r2SCAN+U+rVV10 shifted to the HSE06 gap gives monoclinic C2H10Cr2N2O7 (space group #15) a long-wavelength refractive index of 1.92, a high-frequency dielectric constant of 3.68, a refractive index at a wavelength of 589 nm of 1.98, a double refraction at long wavelengths of 0.095, a birefringence value (Δn) at λ = 589 nm of 0.104 and an Abbe value of 20.
r2SCAN+rVV10 gives FrAuThTe3 (space group Cmcm) a Vzz(Fr) of 9.74 ×10²¹ V/m², a η of the EFG at Fr of 0.52, a Vzz(Th) of 8.49 ×10²¹ V/m², a η of the EFG at Th of 0.46, a size of the Th NMR quadrupolar coupling CQ of 638 MHz and a highest-frequency Th NQR line of 184 MHz.
r2SCAN meta-GGA predicts that pyrochlore Y2Ge2O7 (space group #227) has a shear modulus of 124 GPa, a Young's modulus E of 312 GPa, a Poisson ratio (ν) of 0.26, a density of 5.93 g/cm3, an incompressibility K of 216 GPa and an elastic anisotropy index Aᵁ of 0.01.
r2SCAN meta-GGA predicts that orthorhombic ZnRhSr (space group #62) has a Vzz(Sr) of 2.38 ×10²¹ V/m², a η of the EFG at Sr of 0.94, a size of the Sr NMR quadrupolar coupling CQ of 17.6 MHz, a highest-frequency Sr NQR line of 2.71 MHz, a Vzz(Rh) of 4.07 ×10²¹ V/m² and a η of the EFG at Rh of 0.76.
r2SCAN meta-GGA predicts that Au7In3 (space group P-3c1) has a σ_abs/V for a small spherical nanoparticle in water at λ = 400–700 nm of 14 μm²/μm³ and a σ_abs/V for a small spherical nanoparticle in water at λ = 700–1350 nm of 3.2 μm²/μm³.
r2SCAN meta-GGA predicts that hexagonal Ni4SrC (space group #191) has an average Sr Bader charge of 1.27 e, an average Ni Bader charge of -0.07 e and an average C Bader charge of -1.00 e.
r2SCAN meta-GGA predicts that orthorhombic ZrLaO2N (space group #62) has an average La Bader charge of 2.03 e, an average Zr Bader charge of 2.53 e, an average O Bader charge of -1.40 e and an average N Bader charge of -1.77 e.
HSE06 hybrid DFT gives tetragonal MnCs4SbCl12 (space group #123) a calculated band gap of 0.91 eV.
r2SCAN meta-GGA predicts that tetragonal AuNi4La2Ge3 (space group #115) has a width of the hyperbolic region of 0.00 eV and a ⟨ε2^inter⟩ (800–2500 nm) of 30.
r2SCAN meta-GGA gives cubic InSrBaSbO6 (space group #216) a Vzz(Ba) of 0.00 ×10²¹ V/m², a Vzz(Sr) of 0.00 ×10²¹ V/m², a Vzz(In) of 0.00 ×10²¹ V/m², a Vzz(Sb) of 0.00 ×10²¹ V/m², a Vzz(O) of 10.2 ×10²¹ V/m² and a η of the EFG at O of 0.15.
r2SCAN+rVV10 gives RbK2UTe4 (space group P2/m) an enthalpy of formation of -1.10 eV per atom.
r2SCAN meta-GGA gives hexagonal GaCu2Mg3Y3 (space group #189) a real relative permittivity (n² − k²) at 633 nm of -6.3 and an absorptive part ε2 of the complex permittivity for 633 nm light of 20.
r2SCAN meta-GGA predicts that Au6In2Sb (space group P-3m1) has a DOS at EF of 0.36 per eV per atom.
r2SCAN+U predicts that trigonal W2CrO6 (space group #143) has a net magnetic moment μ of 0.67 μ_B/atom.
r2SCAN+rVV10 gives HgCdAsBr (space group Pmma) a density of states effective mass of holes of 2.3 m₀, a VB effective density of states at 300 K of 8.7e+19 per cm³ and a valence-band separation Ev1 − Ev2 of 0.00 eV.
r2SCAN+U gives rhombohedral Ni2BiSbO6 (space group #146) an electron band mass of 3.60 m₀.
r2SCAN meta-GGA gives NbRu2Zn (space group P4/mmm) a ħω_p of 4.87 eV, a √⟨v_F²⟩ of 5.11 ×10⁵ m/s, an electrical resistivity times electron MFP of 11.5 ×10⁻¹⁶ Ω m², a minimum plasma frequency of 4.38 eV, a maximum Drude plasma frequency of 5.74 eV and a resistivity–mean free path product along the best axis of 9.26 ×10⁻¹⁶ Ω m².
r2SCAN meta-GGA gives Sc6GeAs2Te3 (space group C2/m) a V/N of 23.1 Å3/atom.
r2SCAN meta-GGA gives orthorhombic Mn2TaTi2 (space group #63) a net magnetic moment μ of 0.05 μ_B/atom.
r2SCAN meta-GGA predicts that tetragonal MgLaCa2 (space group #99) has a magnetisation μ0M of 0.10 T and a spin polarization at the Fermi level of 22 %.
r2SCAN meta-GGA predicts that tetragonal AuPd8 (space group #139) has a Pd 4d partial density of states at the Fermi level per eV per Pd atom of 1.56 and an Au 5d partial density of states at the Fermi level per eV per Au atom of 0.56.
r2SCAN meta-GGA predicts that Mg6PdSb2 (space group P-62m) has an interband contribution to ε2 at 3 eV of 13 and an interband contribution to ε2 at 5 eV of 5.7.
r2SCAN meta-GGA gives cubic SnAlTa6 (space group #200) a Sn 5p orbital occupancy per atom of 3.0 and a normalized first moment of the occupied Sn 5p projected density of states about EF of -3.65 eV.
r2SCAN meta-GGA gives rhombohedral UNa7S6 (space group #146) a ΔE_hull of 51 meV atom⁻¹, a cohesive energy of 3.60 eV per atom, a density of 2.92 g/cm3 and a SOC-corrected formation energy of -1.414 eV per atom.